When vacancy-assisted diffusion of substitutional Mn on Nb sites in Nb in Im-3m, no. 229 (path: the lowest for long-range travel) is calculated with r2SCAN meta-GGA (remark: an unconfirmed saddle), the activation energy for migration is 0.75 eV.